{"compound": "MoRuSi", "space_group": "Pnma", "method": "DFT (r2SCAN)", "volume [Å³ per atom]": 13.9}
{"compound": "orthorhombic LaSn2", "space_group": "Cmmm", "method": "DFT (r2SCAN)", "volume [Å³ per atom]": 29.7}
{"compound": "orthorhombic InSnP14", "space_group": "Pnma", "method": "DFT (r2SCAN)", "volume [Å³ per atom]": 22.4}
{"compound": "orthorhombic AgMg2F5", "space_group": "Cmcm", "method": "DFT (r2SCAN)", "volume [Å³ per atom]": 12.4}